First-principles data

Calculations on the reaction Si-O-H* + Ti(OMe)4 → Si-O-Ti(OMe)3* + MeOH (next cycle's ligand exchange; following O-H* + SiCl4 → O-SiCl3* + HCl and then O-SiCl3* + H2O → O-SiCl2(OH)* + HCl and then O-SiCl2(OH)* + H2O → O-SiCl(OH)2* + HCl and then O-SiCl(OH)2* + H2O → O-Si(OH)3* + HCl; the grafted Si is bonded to one O of the surface) on α-cristobalite SiO$_{2}$(101) surface with 4.9 single silanol groups/nm² (1.63 nm² supercell) with transition-state theory on rev-vdW-DF2//r2SCAN+rVV10 (remark: r2SCAN+rVV10 missed its lab check on barriers; the products lie above the transition state) yield a log10(k$_{f}$/s⁻¹) at 100 °C starting from the adsorbed pre-reaction complex of 10.1, a log10(k$_{f}$/s⁻¹) at 200 °C starting from the adsorbed pre-reaction complex of 10.7, a log10(k$_{f}$/s⁻¹) at 300 °C starting from the adsorbed pre-reaction complex of 11.1 and a log10(k$_{f}$/s⁻¹) at 400 °C starting from the adsorbed pre-reaction complex of 11.4. Calculations on the reaction (O)2Al(OiPr)* + H2O → (O)2Al(OH)* + iPrOH (co-reactant's ligand exchange; following O-H* + AlMe2(OiPr) → O-AlMe(OiPr)* + CH4 and then O-H* + O-AlMe(OiPr)* → (O)2Al(OiPr)* + CH4; the grafted Al is bonded to two O and one OH of the surface) on (0001)-oriented α-Al$_{2}$O$_{3}$ with a hydroxylated surface, 15.3 bridge-bonded OH per nm² (1.37 nm² surface cell) with transition-state theory on RPBE//r2SCAN+rVV10 (remark: r2SCAN+rVV10 missed its lab check on barriers) yield a lg(k/s⁻¹), adsorbed state → TS, at 300 °C of 6.2. With transition-state theory on r2SCAN+rVV10, we obtain for the reaction N-SiCl3* + NH2 → N-SiCl2(NH2)* + Cl (ligand's substitution by a radical; following N-H* + SiCl4 → N-SiCl3* + HCl; the grafted Si is bonded to one NH of the surface) on β-phase Si$_{3}$N$_{4}$(0001) with surface group densities of 6.0 nm⁻² (NH$_{2}$) and 6.0 nm⁻² (NH) (1.50 nm² surface cell) (remark: not checked against measurements; the products lie above the transition state) a log10(k/s⁻¹) from the start of the reaction path at 300 °C of 7.9 and a log10(k/s⁻¹) from the start of the reaction path at 400 °C of 8.4. Calculations on the reaction CH3* + H* → CH4(g) (recombinative desorption) at two top atoms that face each other across a trough (Si-CH3 and Ge-H) on otherwise hydrogen-terminated Si(110) surface (1.25 nm² supercell) with transition-state theory on HSE06-D3(BJ)//r2SCAN+rVV10 with a ωB97M-V cluster correction (remark: r2SCAN+rVV10 missed its lab check on barriers) yield a log₁₀(k/s⁻¹) from the initial state at 400 °C of -9.6, a log₁₀(k/s⁻¹) from the initial state at 600 °C of -4.4, a log₁₀(k/s⁻¹) from the initial state at 800 °C of -1.1 and a log₁₀(k/s⁻¹) from the initial state at 1000 °C of 1.1.